Within ωB97M-V/SMD//B3LYP-D4 with 12 explicit outer waters, the aqueous acid–base equilibrium [VOF(OH)2] ⇌ H⁺ + [VO2F(OH)]⁻ (remark: this method missed its lab check; the method's mean absolute error on like measurements is 1.6 log units; a species often fell apart among outer waters) is found to have a pKa at 25 °C of 0.2 and a standard Gibbs energy of reaction at 25 °C of 1.1 kJ/mol.